Computed values

formula, space group, case, theory, WF [eV]
LaAu2Si2, "I4/mmm, tetragonal", "(001) facet, half a layer of Au termination above Si", r2SCAN, 4.33
Bi6VO12, "R-3, rhombohedral", "(01-12) facet, O termination above Bi and O", r2SCAN, 4.90
Mg15Si, "P-6m2, hexagonal", "(10-10) facet, 4 Mg termination above 4 Mg and 4 Mg", r2SCAN, 3.63
Pt2Si3, "P63/mmc, hexagonal", "(0001) facet, Si termination above Pt", r2SCAN, 4.34